GGA-PBEsol predicts that MgCdCu (space group P4/nmm) has a density of states within about 0.2 eV of the Fermi level of 0.248 states/eV per atom, a Drude plasma energy (mean over directions) of 7.705 eV, a Drude plasma energy (in the basal plane) of 7.742 eV, a Drude plasma energy (along c) of 7.630 eV, a resistivity times mean free path, ρλ (mean over directions) of 10.36 10⁻¹⁶ Ω m² and a resistivity times mean free path, ρλ (in the basal plane) of 10.17 10⁻¹⁶ Ω m². rSCAN predicts that W4GaGeC2 (space group P-6m2) has a density of states within about 0.2 eV of the Fermi level of 0.444 states/eV per atom. AM05+SOC gives SiGe4C (space group P3m1) (at 6 GPa) a density of states within about 0.2 eV of the Fermi level of 0.098 states/eV per atom. r²SCAN predicts that YZn<sub>3</sub>Al<sub>2</sub> (space group P6/mmm) has a density of states within about 0.2 eV of the Fermi level of 0.471 states/eV per atom, a Drude plasma energy (mean over directions) of 5.303 eV, a Drude plasma energy (in the basal plane) of 5.133 eV, a Drude plasma energy (along c) of 5.627 eV, a resistivity times mean free path, ρλ (mean over directions) of 11.70 10⁻¹⁶ Ω m² and a resistivity times mean free path, ρλ (in the basal plane) of 12.03 10⁻¹⁶ Ω m². WC gives Ta<sub>2</sub>MoLi (space group P4/mmm) (lattice parameters set to Ta<sub>2</sub>MoZn values) a density of states within about 0.2 eV of the Fermi level of 0.824 states/eV per atom and a mean Fermi velocity of 3.678 10⁵ m/s. HSE gives YIrP<sub>2</sub> (space group I-4m2) a density of states within about 0.2 eV of the Fermi level of 0.335 states/eV per atom, a mean Fermi velocity of 6.060 10⁵ m/s, a shear modulus (Hill average) of 69.99 GPa, a Young's modulus (Hill average) of 181.5 GPa, an elastic constant C11 of 196.2 GPa and an elastic constant C12 of 108.2 GPa. r²SCAN gives GeTe3 (space group P4/mmm) (remark: doubtful: the k-mesh, or the interpolation on it, may be too coarse) a density of states within about 0.2 eV of the Fermi level of 0.364 states/eV per atom and a mean Fermi velocity of 12.02 10⁵ m/s. MS-B86bl gives Hf3ZrSn2C2 (space group P3m1) a density of states within about 0.2 eV of the Fermi level of 0.369 states/eV per atom. SCAN+rVV10 gives MgScPt2Ga2 (space group P-3m1) a density of states within about 0.2 eV of the Fermi level of 0.396 states/eV per atom. AM05 gives Zr3N2 (space group R-3m) (at 3 GPa) (remark: doubtful: the average over energy may be far from the value at the Fermi level itself, and can even change the other way) a density of states within about 0.2 eV of the Fermi level of 0.546 states/eV per atom. AM05 predicts that Sn<sub>2</sub>Hg<sub>3</sub>Se<sub>2</sub>Te<sub>3</sub> (space group R3m) has a density of states within about 0.2 eV of the Fermi level of 0.329 states/eV per atom. WC gives CuGeSbTe (space group R3m) (lattice parameters set to CuGeAsTe values) a density of states within about 0.2 eV of the Fermi level of 0.187 states/eV per atom and a mean Fermi velocity of 5.547 10⁵ m/s. AM05 predicts that LaCu<sub>2</sub>Ga<sub>3</sub> (space group P6/mmm) (+1.6% (10-10) biaxial strain) has a density of states within about 0.2 eV of the Fermi level of 0.292 states/eV per atom, an energy relative to the unstrained cell of 5.059 meV/atom and a mean in-plane stress, positive in tension of 2.915 GPa. r²SCAN predicts that AgAl7 (space group Fm-3m) has a density of states within about 0.2 eV of the Fermi level of 0.276 states/eV per atom. SCAN gives TaSi (space group P-6m2) a density of states within about 0.2 eV of the Fermi level of 0.376 states/eV per atom and a mean Fermi velocity of 7.149 10⁵ m/s. DFT-LDA gives Zn<sub>3</sub>InO<sub>4</sub> (space group I-42m) a density of states within about 0.2 eV of the Fermi level of 0.143 states/eV per atom.